{"formula": "CoSi", "sg": "P213", "case": "unsupported (111) film with a thickness of 1.77 nm, made, thickness: 28 atomic layers, surfaces: nonequivalent, top termination: Co, cut 0.71 Å above the next Si layer, temperature: 300 K, current direction: [1-21]", "xc": "RPBE on rescaled r2SCAN geometries", "remark": "not checked against measurements; functionals differ widely on its moments", "ballistic conductance per unit width for a Fermi level shift of -0.2 eV [G₀/nm]": 3.66, "ballistic conductance per unit width for a Fermi level shift of -0.1 eV [G₀/nm]": 2.61, "ballistic conductance per unit width for a Fermi level shift of +0.1 eV [G₀/nm]": 4.36, "ballistic conductance per unit width for a Fermi level shift of +0.2 eV [G₀/nm]": 3.41}
{"formula": "Co", "sg": "P63/mmc", "case": "unsupported (0001) film with a thickness of 1.19 nm, made, thickness: 6 atomic layers, top-side adsorbate: ordered O at 9.6 atoms/nm², temperature: 300 K, transport direction: [1-100]", "xc": "r2SCAN on rescaled PBEsol geometries", "remark": "not checked against measurements", "ballistic conductance per unit width for a Fermi level shift of -0.2 eV [G₀/nm]": 12.5, "ballistic conductance per unit width for a Fermi level shift of -0.1 eV [G₀/nm]": 12.1, "ballistic conductance per unit width for a Fermi level shift of +0.1 eV [G₀/nm]": 13.3, "ballistic conductance per unit width for a Fermi level shift of +0.2 eV [G₀/nm]": 14.4}
{"formula": "Rh", "sg": "Fm-3m", "case": "unsupported (111) film with a thickness of 3.08 nm, made, thickness: 14 atomic layers, top-side adsorbate: ordered H at 8 atoms/nm², temperature: 300 K, transport direction: [10-1]", "xc": "DFT (r2SCAN)", "remark": "not checked against measurements; magnetic here, unlike the bulk, perhaps spuriously; functionals differ widely on its moments", "width-normalized ballistic conductance [G₀/nm]": 66.1, "area-specific ballistic conductance G_bal/A [×10¹⁵ S/m²]": 1.66, "area-normalized ballistic conductance relative to bulk": 0.720, "bulk-normalized conductivity (CRTA, same τ as bulk)": 0.533, "majority-spin fraction of the ballistic conductance [%]": 50, "ballistic conductance normalised by that of the bare film for the same transport direction": 0.910}
{"formula": "Ni", "sg": "Fm-3m", "case": "free-standing 0.69 nm thick (100) film, 4 atomic layers, 300 K, current along [011]", "xc": "RPBE on rescaled PBEsol geometries", "remark": "not checked against measurements", "ballistic conductance per unit width for a Fermi level shift of -0.2 eV [G₀/nm]": 14.4, "ballistic conductance per unit width for a Fermi level shift of -0.1 eV [G₀/nm]": 15.7, "ballistic conductance per unit width for a Fermi level shift of +0.1 eV [G₀/nm]": 13.3, "ballistic conductance per unit width for a Fermi level shift of +0.2 eV [G₀/nm]": 12.4}
{"formula": "Cu2Al3", "sg": "P-3m1", "case": "unsupported (11-20) film with a thickness of 0.61 nm, made, 3 atomic layers thick, [0001] transport direction, T = 300 K", "xc": "RPBE on rescaled r2SCAN geometries", "remark": "not checked against measurements", "ballistic conductance per unit width for a Fermi level shift of -0.2 eV [G₀/nm]": 4.17, "ballistic conductance per unit width for a Fermi level shift of -0.1 eV [G₀/nm]": 4.00, "ballistic conductance per unit width for a Fermi level shift of +0.1 eV [G₀/nm]": 4.78, "ballistic conductance per unit width for a Fermi level shift of +0.2 eV [G₀/nm]": 5.61}
{"formula": "Os", "sg": "P63/mmc", "case": "unsupported (0001) film with a thickness of 0.65 nm, made, thickness: 3 atomic layers, top-side adsorbate: ordered Cl at 7.7 atoms/nm², temperature: 300 K, transport direction: [1-100]", "xc": "DFT (r2SCAN)", "remark": "not checked against measurements; the adsorbed atoms are so close that they probably repel and overlap", "width-normalized ballistic conductance [G₀/nm]": 10.1, "area-specific ballistic conductance G_bal/A [×10¹⁵ S/m²]": 1.20, "area-normalized ballistic conductance relative to bulk": 1.07, "bulk-normalized conductivity (CRTA, same τ as bulk)": 0.910, "ballistic conductance normalised by that of the bare film for the same transport direction": 0.829}
{"formula": "NbP", "sg": "I41md", "case": "unsupported (112) film with a thickness of 1.75 nm, made, 16 atomic layers thick, inequivalent surfaces, Nb termination on top, current in the [11-1] direction at 300 K", "xc": "PBEsol + non-self-consistent spin-orbit coupling on rescaled r2SCAN geometries", "remark": "not checked against measurements; functionals differ widely on its moments", "ballistic conductance per unit width for a Fermi level shift of -0.2 eV [G₀/nm]": 3.24, "ballistic conductance per unit width for a Fermi level shift of -0.1 eV [G₀/nm]": 2.84, "ballistic conductance per unit width for a Fermi level shift of +0.1 eV [G₀/nm]": 3.24, "ballistic conductance per unit width for a Fermi level shift of +0.2 eV [G₀/nm]": 4.65}
{"formula": "Al3Ti", "sg": "I4/mmm", "case": "free-standing 1.13 nm thick (101) film, D022 structure, 13 atomic layers, both faces Al-terminated and cut 0.87 Å above the next Al layer, 300 K, current along [010]", "xc": "RPBE on rescaled r2SCAN geometries", "remark": "not checked against measurements", "ballistic conductance per unit width for a Fermi level shift of -0.2 eV [G₀/nm]": 7.35, "ballistic conductance per unit width for a Fermi level shift of -0.1 eV [G₀/nm]": 7.18, "ballistic conductance per unit width for a Fermi level shift of +0.1 eV [G₀/nm]": 5.07, "ballistic conductance per unit width for a Fermi level shift of +0.2 eV [G₀/nm]": 4.71}
{"formula": "PtSi", "sg": "Pnma", "case": "unsupported (100) film with a thickness of 1.68 nm, made, 24 atomic layers thick, terminated on each side by Si 0.96 Å above the next Pt plane before relaxation, current in the [010] direction at 300 K", "xc": "DFT (r2SCAN)", "remark": "not checked against measurements", "ballistic conductance per unit width for a Fermi level shift of -0.2 eV [G₀/nm]": 9.25, "ballistic conductance per unit width for a Fermi level shift of -0.1 eV [G₀/nm]": 8.23, "ballistic conductance per unit width for a Fermi level shift of +0.1 eV [G₀/nm]": 7.08, "ballistic conductance per unit width for a Fermi level shift of +0.2 eV [G₀/nm]": 7.15}
{"formula": "MoP", "sg": "P-6m2", "case": "free-standing 1.11 nm thick (0001) film, 7 atomic layers, both faces Mo-terminated, with 5.5 Cl atoms/nm² adsorbed in an ordered layer on the top face, 300 K, current along [11-20]", "xc": "DFT (r2SCAN)", "remark": "not checked against measurements; the adsorbed atoms are so close that they probably repel and overlap", "ballistic conductance per unit width for a Fermi level shift of -0.2 eV [G₀/nm]": 8.67, "ballistic conductance per unit width for a Fermi level shift of -0.1 eV [G₀/nm]": 8.34, "ballistic conductance per unit width for a Fermi level shift of +0.1 eV [G₀/nm]": 6.08, "ballistic conductance per unit width for a Fermi level shift of +0.2 eV [G₀/nm]": 6.38}
{"formula": "AuAl2", "sg": "Fm-3m", "case": "unsupported (100) film with a thickness of 1.1 nm, made, 7 atomic layers, Al-terminated on both sides, T = 300 K, transport along [011]", "xc": "PBEsol on rescaled r2SCAN geometries", "remark": "not checked against measurements", "ballistic conductance per unit width for a Fermi level shift of -0.2 eV [G₀/nm]": 10.7, "ballistic conductance per unit width for a Fermi level shift of -0.1 eV [G₀/nm]": 10.5, "ballistic conductance per unit width for a Fermi level shift of +0.1 eV [G₀/nm]": 10.3, "ballistic conductance per unit width for a Fermi level shift of +0.2 eV [G₀/nm]": 9.93}
{"formula": "ZrSi2", "sg": "Cmcm", "case": "free-standing 2.48 nm thick (010) film, 16 atomic layers, both faces Si-terminated and cut 2.14 Å above the next Zr layer, 300 K, current along [100]", "xc": "DFT (r2SCAN)", "remark": "not checked against measurements", "ballistic conductance per unit width for a Fermi level shift of -0.2 eV [G₀/nm]": 14.0, "ballistic conductance per unit width for a Fermi level shift of -0.1 eV [G₀/nm]": 13.3, "ballistic conductance per unit width for a Fermi level shift of +0.1 eV [G₀/nm]": 12.1, "ballistic conductance per unit width for a Fermi level shift of +0.2 eV [G₀/nm]": 13.0}